Calculated properties

Q: What does DD-PBE0 on HSE06 geometries give for Mg at the Si position in β-Si3N4 (charge 0, spin 1, about Cs symmetry, nucleus: Mg with 4 N at 1.91 to 2.02 Å, part of the defect, 1.98 Å from the atom with the most spin) (remark: the sign means little, as η is near 1)?
A: The quadrupole coupling eQVzz/h of ²⁵Mg is -11.1 MHz.

Task: estimate the HSE06 hybrid DFT result for Mg at the Ga position in β-Ga2O3 [C2/m] (charge +1, spin 1, on the Ga site with 6 O at a mean 2.00 Å, about C1 symmetry, nucleus: Mg with 6 O at 1.99 to 2.15 Å, part of the defect, 2.15 Å from the atom with the most spin).
Answer: quadrupole coupling eQVzz/h of ²⁵Mg 5.78 MHz, field-gradient asymmetry η 0.67, net spin on the atom (in its Voronoi cell) -0.006 electrons, net s spin on the atom (in its PAW sphere) -0.001 electrons, net p spin on the atom (in its PAW sphere) -0.002 electrons and net d spin on the atom (in its PAW sphere) -0.001 electrons